DFT results

Formula & Space group & Case & Functional & Remark & Result \\
\hline
Ir₃In & Pm3̄m & - & DFT (r2SCAN) & - & lowest zone-center optical phonon frequency (negative if imaginary) 93.35 cm⁻¹ \\
Nb₂Ru₂CN₂ & Imm2 & - & hybrid DFT (HSE06) & - & calculated band-gap energy 0.00 eV \\
AgAlS₂ & P3m1 & biaxial ε∥ = -0.75%, (112̄0) plane & DFT-PBEsol & - & strain energy Es 1.181 meV per atom; mean in-plane stress (negative in compression) -1.354 GPa \\
ZrVNbN₃ & P3m1 & - & MACE-MPA-0 (machine-learned potential) & without LO-TO splitting & ω_max(Γ) 493 cm⁻¹ \\
AgMnO₂ & C2/m & +2% biaxial strain parallel to (100), zero out-of-plane strain & DFT-PBEsol & not the ground state & magnetization M 0.99 μ_B/atom \\
CuAsS2 & Pnma & - & DFT-PBEsol & - & directionally averaged hole effective mass (harmonic mean) 0.480 m_e; Hill-averaged shear modulus GH 31.33 GPa; Young's modulus E in the Hill approximation 78.49 GPa; VRH Poisson's ratio 0.253; longitudinal wave velocity of the polycrystalline aggregate 4.541 km s⁻¹ \\
HfVCN & P6̄m2 & - & DFT-PBEsol & - & lowest zone-center optical phonon frequency (negative if imaginary) 99.20 cm⁻¹ \\
ordered Rb₀.₇₅K₀.₂₅I & Cmmm & biaxial ε∥ = -2%, (001) plane & DFT (r2SCAN) & - & a 10.16 angstrom; lattice parameter b 14.36 angstrom; lattice parameter c 5.265 angstrom; density 3.472 g cm⁻³; mean nearest-neighbor separation 3.575 angstrom; shortest K–neighbor distance in the first coordination shell 3.529 angstrom \\
Be₂SnSiAs₄ & I4̄ & biaxial ε∥ = -1.6%, (110) plane & hybrid DFT (HSE06) & - & lattice parameter c 10.78 angstrom; density 4.832 g cm⁻³; mean nearest-neighbor separation 2.288 angstrom; shortest Si–neighbor distance in the first coordination shell 2.357 angstrom; maximum first-shell bond length around silicon 2.372 angstrom; (110) out-of-plane strain 0.787 % \\
Mg₂SiGePSb₃ & P1 & - & PBEsol+D3(BJ) & - & directionally averaged hole effective mass (harmonic mean) 0.188 m_e; mixing energy relative to Mg₂Si₂PSb₃ and Mg₂Ge₂PSb₃ in the C2 structure -0.659 meV per atom \\
Li2ZrCl6 & R-3 & - & DFT (LDA) & doubtful & electron effective mass 2.87 m_e \\
Nb₂Ti₃Mn & R3̄m & - & HSEsol & doubtful: the k-mesh, or the interpolation on it, may be too coarse & mean density of states in a window of roughly ±0.2 eV centred on EF 0.539 states/eV per atom \\